Computed values

Task: estimate the DFT-LDA result for AgAlF6InTl in F-43m, no. 216.
Answer: me* 0.50 m_e